Simulation summary

| Compound | Space group | Theory | Remark | Mixing energy relative to NiSi$_2$ and PtSi$_2$ in the Fm-3m structure [meV per atom] |
|---|---|---|---|---|
| NiPt$_3$Si$_8$ | Pm-3m | PBEsol | doubtful | 20.16 |